First-principles data

Compound & Symmetry & Case & Theory & Remark & Result \\
\hline
MgZn3Se4 & I-42m & Ag substituting for Zn (site 1 of 2), 1 in 12 & r2SCAN meta-GGA & doubtful: the k-mesh, or the interpolation on it, may be too coarse & net spin moment of the cell 0.333 μB; largest spin moment on one atom 0.056 μB \\
Ca2RhF8 & C2/m & (001) surface, 8.5 Å film & vdW-DF2 & - & magnetic moment 0.09 μB/atom \\
hexagonal CaMg$_3$ & P6$_3$/mmc, No. 194 & Hf$_\text{Ca}$ center, 1 in 12 & optB88-vdW & - & density of states within about 0.4 eV of the Fermi level 0.634 states/eV per atom \\
orthorhombic TaIr & Pmma, No. 51 & Sc$_\text{Ta}$ center (site 2 of 2), 1 in 12 & r2SCAN meta-GGA & - & density of states within about 0.4 eV of the Fermi level 0.716 states/eV per atom \\